Simulation summary

[DD-PBE0 on HSE06 geometries] zinc-blende GaP, Ga-site vacancy, charge -2, spin 1/2, about C3v symmetry, nucleus: P with 4 Ga at 2.36 to 2.39 Å, 3.83 Å from the atom with the most spin, mean of 3 alike (remark: the isotropic part lacks core polarization): isotropic ³¹P hyperfine coupling constant = 38.5 MHz, ³¹P anisotropic hyperfine coupling constant b (A∥ = a + 2b) = 16.7 MHz
[r²SCAN+rVV10] single Co adatom on a pseudomorphic Co bilayer on the Cu(100) surface (remark: not checked against measurements; the added element's arrangement is assumed): surface migration energy by the hopping mechanism, easiest direction = 0.763 eV, E_a for exchange with a surface atom = 1.294 eV
[HSE06 on r²SCAN+rVV10 geometries] non-polar orthorhombic (Pbcn) Hf0.5Zr0.5O2 with Sc on 6.25% of the cation sites and compensating vacancies on 1.56% of the O sites, clamped to the polar phase's (001) plane at -2% biaxial strain, in its own lowest orientation, one quasi-random Hf15Zr15Sc2O63 cell (remark: not checked against measurements): energy relative to the polar orthorhombic Pca2_1 film = 8.5 meV per formula unit
[ωB97X-D3(BJ)] gaseous Al(NMe2)3⁻, doublet, anion of: tris(dimethylamido)aluminium (remark: the ion is at best metastable): Hirshfeld charge q(Al) = 0.19 e, q_Hirshfeld per NMe2 ligand = -0.39 e, Hirshfeld spin population ρ_spin(Al) = 0.67, Hirshfeld spin population summed over the atoms of each NMe2 ligand = 0.11
[rev-vdW-DF2] CH3C(C)C(C)CH2* dissociation to CH3C(C)C(C)CH* + H* at the (10-11) surface of ruthenium (remark: not checked against measurements): reaction energy E_rxn, non-interacting separate adsorbates = 0.01 eV
[RPBE//rev-vdW-DF2] breakdown of Ti(NH3)Cl already adsorbed on N/Ti-terminated TiN(100) into TiCl* and NH3*: intrinsic activation energy of the surface step, from the adsorbed reactant = 0.63 eV
[ωB97M-V/SMD//B3LYP-D4 with no outer waters] the aqueous equilibrium [Fe(H2O)6]²⁺ + C3H4N2 ⇌ [Fe(C3H4N2)(H2O)5]²⁺ + H2O, ligand, in any protonation state: pyrazole (remark: this method missed its lab check; the method's mean absolute error on like measurements is 8.1 log units): log10 of the complex formation constant at 25 °C = 1.5, ΔG°_rxn(25 °C) = -8.6 kJ/mol
[r²SCAN+rVV10] clean Mo(110), full inhibitor layer of ethanethiol (bound by EtSH → C2H5S* + ½ H2), inhibitor coverage 5.9 nm⁻² (molecules), 1.54 nm² cell: average S-Mo distance in the surface bonds = 2.49 Å, mean fragment charge (Bader) for the largest adsorbed piece of a molecule = -0.62 e, difference in cell dipole moment, inhibited minus uninhibited surface (positive if its positive end points outward) = 1.80 e Å
[r²SCAN+rVV10] a shorted capacitor of wurtzite Al0.75Sc0.25N (0001) between Cr(111) electrodes, 8 cation planes thick, ordered alloy with zigzag chains of the rarer cation, bcc Cr strained to fit the film, abrupt single-domain model, planes counted from the interface that the polarization points away from (remark: not checked against measurements; the electrode is strained by up to 7.1%; an electrode reconstructed): out-of-plane component of the cation–anion relative polar displacement for cation layer 1 = 0.51 Å, out-of-plane component of the cation–anion relative polar displacement for cation layer 2 = 0.54 Å, out-of-plane component of the cation–anion relative polar displacement for cation layer 3 = 0.55 Å, out-of-plane component of the cation–anion relative polar displacement for cation layer 4 = 0.55 Å, out-of-plane component of the cation–anion relative polar displacement for cation layer 5 = 0.54 Å, out-of-plane component of the cation–anion relative polar displacement for cation layer 6 = 0.54 Å
[PBE0-D3(BJ)] gaseous SeMe(vinyl): minimum Se-C distance from the central atom to a ligand = 1.881 Å, longest center-to-ligand Se-C distance = 1.933 Å, IAO atomic charge at the Se center = 0.23 e, Bader charge of the central Se atom = 0.28 e
[r²SCAN+rVV10//rev-vdW-DF2] solid Tl(Me)3, molecular crystal, space group P-1 (remark: the same calculation in rev-vdW-DF2 missed its lab check on differences between like compounds; melting and decomposition are ignored): vapour pressure at -75 °C expressed as log₁₀(p/Pa) = -3.4, vapour pressure at -25 °C expressed as log₁₀(p/Pa) = 0.3, vapour pressure at 25 °C expressed as log₁₀(p/Pa) = 2.7, T_sub at a vapor pressure of 1 Torr = 285 K
[r²SCAN+rVV10 on rev-vdW-DF2 geometries] clean W(110), ordered monolayer of the phosphonic acid C8H19O3P (R-PO(OH)2 → RPO3H* + ½ H2, R = octyl), molecules packed at 3.54 per nm², 1 to a cell (remark: not checked against measurements): SAM formation energy per molecule vs the unfunctionalized surface and gas-phase precursor (negative if exothermic) = -3.46 eV, Φ_bare = 5.02 eV
[PBEsol] Au in Fm-3m, substitutional Co atom: local magnetic moment of the Co defect atom, positive when parallel to the cell's total moment = 1.78 μ_B
[r²SCAN-D4//ωB97X-D3(BJ)] reactant complex of the gas-phase reaction Al(CH3CH(CH3)O)(CH3)2 + Si(OH)(NH2)3 → Al(CH3CH(CH3)O)(OSi(NH2)3)(CH3) + CH4, singlet; second reactant: a molecular model of a silanol on nitride; surface modeled: silicon nitride (remark: not checked against measurements): H_rel (298 K, separated reactants as zero) = -135.7 kJ/mol
[binary-encounter-Bethe (BEB) theory on Hartree-Fock orbitals with an ωB97M-V threshold] gaseous SiMe(OSiH3), name: methyl(siloxo)silicon (remark: not checked against measurements): 70 eV total electron ionisation (EI) cross-section = 11.5 Å², 100 eV total electron ionisation (EI) cross-section = 11.0 Å², 200 eV total electron ionisation (EI) cross-section = 8.54 Å², 500 eV total electron ionisation (EI) cross-section = 4.92 Å², 1000 eV total electron ionisation (EI) cross-section = 2.95 Å²
[HSE06-D3(BJ)//r²SCAN+rVV10] H-terminated Ge(111), reaction SnCl4(g) + H* → SnCl3* + HCl(g) (exchange with a surface group; the two bonds swap partners) at a surface Ge atom, 1.25 nm² surface cell (remark: not checked against measurements; a lower path may exist): activation barrier relative to the adsorbed state = 1.53 eV, TS energy vs. separated reactants = 1.02 eV, E_a,rev (from adsorbed products) = 2.08 eV, maximum uphill energy along the full pathway through desorption, from any state to any later one = 1.53 eV